Simulation summary

Within PBEsol+DMFT, VZr2S4Te2 [Cm, #8] is found to have a calculated band gap of 0.00 eV.

Within PET-MAD-S 1.6 (machine-learned potential), K2Au2HfTe4 [C222] is found to have a volume of 32.3 Å³/atom.

Ti2Pt3S6Se4 [P3m1] was studied in r2SCAN+D3(BJ), where its volume equals 20.1 Å³/atom.

Within HSE06, Pb3STeSe [C2/m, #12] is found to have a shortest distance from Pb to its first shell of neighbours of 2.988 Å and a longest distance from Pb to its first shell of neighbours of 3.206 Å.

Within PBEsol, ZrHf2Pb2O8 [C2/m, #12] (at 20 GPa) (remark: doubtful) is found to have a hole mass (harmonic mean over directions) of 0.754 m_e.

Within PET-OMat-S (machine-learned potential), PbAu7 [Fm-3m, #225] is found to have a volume of 19.2 Å³/atom.

Within PBEsol, Fe2PtPd3Ir2 [Pmmm] is found to have a net moment of 0.99 μB/atom.

GaCrF6 [P-3, #147] was studied in vdW-DF2, where its net moment equals 0.38 μB/atom.